[vdW-DF-cx] TaMoSe4 [P-6m2] (remark: doubtful: it includes the strain energy of another functional's geometry): formation energy = -0.72 eV per atom
[PET-MAD-S 1.6 (machine-learned potential)] rhombohedral Mo3Hf2C5 [R-3m]: formation energy = -0.43 eV per atom
[PBE+U] CsKMn2F8 [P4/n]: formation energy = -2.96 eV per atom
[LDA] PbCdI4 [P4/mmm]: formation energy = -0.68 eV per atom
[PBE] trigonal Pb3C2Ge [P3m1]: formation energy = 1.16 eV per atom
[PBE] cubic ZrCoSc2O6 [Fm-3m]: formation energy = -2.17 eV per atom
[PBEsol] monoclinic GaIn2BAs4 [Pm]: formation energy = 0.00 eV per atom
[r2SCAN] rhombohedral BiCuF4 [R-3m]: formation energy = -1.96 eV per atom
[PBEsol] tetragonal InAl3N4 [I4/mmm]: formation energy = -0.79 eV per atom
[RPBE] Mn2OSe [P-4m2] (remark: doubtful: it includes the strain energy of another functional's geometry): formation energy = -0.95 eV per atom
[BLYP] SrZrNi2Sb2 [R3m]: formation energy = -0.61 eV per atom
[PBE] rhombohedral Sn2Si2CGe3 [R3m] (remark: doubtful: it includes the strain energy of another functional's geometry): formation energy = 0.34 eV per atom
[PBEsol] rhombohedral Mn2FeAgO6 [R3]: formation energy = -1.33 eV per atom
[LDA] SnO2 [C2/c] (remark: doubtful: it relaxed to a cell whose proportions differ from the given one's by over 8%): formation energy = -1.57 eV per atom [measured: SnO2 (rutile, P42/mnm): formation enthalpy = -138.8 kcal/mol]
[optB88-vdW] orthorhombic TiGeSi [Fdd2]: formation energy = -0.33 eV per atom
[PBEsol] rhombohedral InLaSeTe [R3m]: formation energy = -1.15 eV per atom
[PET-OMat-S (machine-learned potential)] trigonal Cd2BeTe3 [P3m1]: formation energy = -0.35 eV per atom
[PET-MAD-S 1.6 (machine-learned potential)] trigonal Ge3Si5 [P3m1]: formation energy = 0.02 eV per atom
[PET-OMAD-S+D3(BJ) (machine-learned potential)] hexagonal GaInTe2 [P-6m2]: formation energy = -0.22 eV per atom
[PBEsol] hexagonal AuLiS [P6_3/mmc]: formation energy = -0.51 eV per atom
[PBEsol] Mo2Cr2CN3 [P3m1] (remark: doubtful: it includes the strain energy of another functional's geometry): formation energy = -0.53 eV per atom
[BLYP] 6H-SiC [P6_3mc], initial space group P63mc (remark: doubtful: it includes the strain energy of another functional's geometry): formation energy = -0.28 eV per atom [measured: formation enthalpy = -65.2 kJ/mol (6H, 298 K)]
[MACE-MPA-0 (machine-learned potential)] triclinic SnLi4O4 [P-1]: formation energy = -1.94 eV per atom
[r2SCAN] CsCl-type LiAg [Pm-3m]: formation energy = -0.16 eV per atom